a 2-atom Pd cluster on hydroxylated monoclinic HfO2(-111), with 2.3 terminal OH and 2.3 bridging OH per nm², lowest flat-lying form by r²SCAN+rVV10 -> shortest Pd-Pd distance within the cluster 2.88 Å, shortest distance to a surface O atom 2.14 Å, net Bader charge on the cluster 0.05 e, net Hirshfeld spin moment on the cluster 0.0 μB, adhesion energy against the free cluster frozen in this shape (positive if bound) 4.03 eV
a 3-atom Pd cluster on Ag(111), lowest flat-lying form by r²SCAN+rVV10 -> shortest Pd-Pd distance within the cluster 2.71 Å, shortest distance to a surface Ag atom 2.68 Å, net Bader charge on the cluster -0.40 e, net Hirshfeld spin moment on the cluster 0.0 μB, adhesion energy against the free cluster frozen in this shape (positive if bound) 6.59 eV